DFT results

According to DFT (PBEsol), the (0001) surface of Pt2Ga3 in P-3m1 (21.0 Å film) has a density of states within about 0.2 eV of the Fermi level of 0.223 states/eV per atom.
According to DFT (PBE), the (010) facet of Pt2GeSi in Pmc21, No. 26 (film thickness 6.1 Å) has a density of states within about 0.2 eV of the Fermi level of 0.571 states/eV per atom.
At the rVV10 level, a freestanding sheet of SnTiS4 in P2/m, No. 10 (thickness 1 layer) shows a density of states within about 0.2 eV of the Fermi level of 0.134 states/eV per atom.
At the DFT-LDA level, the (11-20) surface of Nb2CN in P-3m1 (10.5 Å film) shows a density of states within about 0.2 eV of the Fermi level of 0.562 states/eV per atom.
According to DFT (PBEsol), the (100) facet of BaSi in Cmcm, No. 63 (film thickness 9.9 Å) has a density of states within about 0.2 eV of the Fermi level of 0.730 states/eV per atom.
At the vdW-DF-cx level, the (001) surface of CoGa2 in P4/mmm (22.8 Å film) shows a density of states within about 0.2 eV of the Fermi level of 0.556 states/eV per atom.
At the DFT (PBE) level, the (010) facet of AlInSb2 in Cm, No. 8 (film thickness 11.5 Å) (remark: doubtful) shows a density of states within about 0.2 eV of the Fermi level of 0.456 states/eV per atom.
At the DFT-LDA level, Hf2SSe2Te in Pm, No. 6 (remark: doubtful) shows a density of states within about 0.2 eV of the Fermi level of 0.117 states/eV per atom.
According to RPBE, the (100) facet of Cu2TiHfGe2 in I4mm, No. 107 (film thickness 5.5 Å) has a density of states within about 0.2 eV of the Fermi level of 0.779 states/eV per atom.
At the DFT (PBE) level, the (110) facet of TiHfC2 in P4/mmm, No. 123 (film thickness 11.2 Å) shows a density of states within about 0.2 eV of the Fermi level of 0.188 states/eV per atom.
At the DFT-LDA level, the (010) facet of PdPtSi2 in Pmc21, No. 26 (film thickness 18.2 Å) shows a density of states within about 0.2 eV of the Fermi level of 0.414 states/eV per atom.
At the DFT (PBEsol) level, the (311) facet of body-centered cubic Nb (film thickness 4.5 Å) shows a density of states within about 0.2 eV of the Fermi level of 1.321 states/eV per atom.
At the DFT (PBEsol) level, a freestanding sheet of Fe2AsCl in P4mm, No. 99 (2-layer slab) shows a density of states within about 0.2 eV of the Fermi level of 0.448 states/eV per atom, a spin polarisation near the Fermi level of 36.87 % and a largest spin moment on one atom of 2.272 μB.
According to DFT (PBEsol), VTaC in P3m1, No. 156 has a density of states within about 0.2 eV of the Fermi level of 0.409 states/eV per atom and a mean Fermi velocity of 2.517 10⁵ m/s.
According to rev-vdW-DF2, VAlC2 in P3m1, No. 156 has a density of states within about 0.2 eV of the Fermi level of 0.211 states/eV per atom.
At the RPBE level, WNbS4 in Cm, No. 8 shows a density of states within about 0.2 eV of the Fermi level of 0.452 states/eV per atom.